DFT results

At the HSE level, the Σ61 (650)[001] symmetric tilt grain boundary in diamond-cubic Si (remark: from thin grains and few k-points, so it can be tenths of an eV off; may depend on the cell's size) shows a calculated bandgap of 0.99 eV, a highest occupied level relative to the bulk valence band maximum of 0.11 eV and a lowest empty level relative to the bottom of the bulk conduction band of -0.04 eV.
According to r²SCAN, decohesion at a (111) layer of interstitial hydrogen atoms in Ge [Fd-3m, #227] (H coverage of the plane 14.31 atoms nm⁻² or 2 per primitive 1×1 cell, no net cell charge, cleavage through a 2.46 Å interlayer gap) (remark: the guests by themselves already part the crystal; on a k-mesh that may miss the band edges) has a calculated electronic band gap (cleaved without relaxation, surfaces far apart) of 0.58 eV.
According to r²SCAN, decohesion at a (10-10) layer of interstitial lithium atoms in AlN [P6_3mc, #186] (wurtzite, 1.62 Li atoms/nm² (1 per 4 primitive surface cells), charge-neutral supercell, cleavage across an interlayer spacing of 1.79 Å, both faces terminated by Al and N, Li in the bulk before cleavage) (remark: on a k-mesh that may miss the band edges) has a calculated bandgap with any defect states taken into account of 0.00 eV.
At the r²SCAN level, GaAs [F-43m] (under a constant hydrostatic pressure of 4 GPa, in shear on (111) along [11-2], other stresses relaxed, stress and strain counted from the hydrostatic state) (remark: on a k-mesh that may miss the band edges) shows a calculated bandgap under a shear strain of 17.5% of 0.15 eV, a calculated bandgap under a shear strain of 21% of 0.00 eV, a calculated bandgap under a shear strain of 24.5% of 0.00 eV, a calculated bandgap under a shear strain of 28% of 0.00 eV, a calculated bandgap under a shear strain of 31.5% of 0.00 eV and a calculated bandgap under a shear strain of 35% of 0.00 eV.